| Crystal | Symmetry | Method | Result | experimental value |
|---|---|---|---|---|
| Zr3SiO8 | I-42m | G0W0@r2SCAN (with r2SCAN's spin-orbit coupling added) | calculated minimum direct band gap (G0W0+SOC) 6.34 eV; calculated difference between the direct and fundamental band gaps (G0W0+SOC) 0.20 eV | - |
| ZnFe2O4 | Imma | r2SCAN+U | calculated minimum direct band gap 2.00 eV | ZnFe2O4 (spinel, Fd-3m): smallest direct gap 2.33 eV (ceramic, optical, partially inverted spinel, diffuse reflectance) |